First-principles data

cubic BaSnO₃ by HSE06 with spin-orbit coupling where it matters, averaged at 300 K => avg. mh* at the HSE06 level 1.88 m0
WMoTe4 in P-6m2 by HSE06 with spin-orbit coupling where it matters, averaged at 300 K => avg. mh* at the HSE06 level 0.61 m0
tetragonal Ba₂ZnN₂ in I4/mmm by HSE06 with spin-orbit coupling where it matters, averaged at 300 K => avg. mh* at the HSE06 level 0.83 m0
hexagonal WMoS₄ in P6̄m2 by HSE06 with spin-orbit coupling where it matters, averaged at 300 K => avg. mh* at the HSE06 level 0.82 m0
tetragonal BaSrZnN₂ in P4/mmm, carriers: both by HSE06 with spin-orbit coupling where it matters, averaged at 300 K => avg. mh* at the HSE06 level 1.00 m0
hexagonal NaZnP in P6₃/mmc, carriers: holes by a calculation of masses (PBEsol's bands fitted to HSE06's, with spin-orbit coupling) => avg. mh* at the HSE06 level 0.52 m0, mh* in the lightest direction (HSE06) 0.36 m0, HSE06-calculated hole mass mh along the highest-mass direction 5.60 m0, density of states effective mass of holes calculated with the HSE06 hybrid functional 0.82 m0, assured DOS mass md* for holes from HSE06 0.82 m0, hole Fermi surface complexity factor (HSE06) 2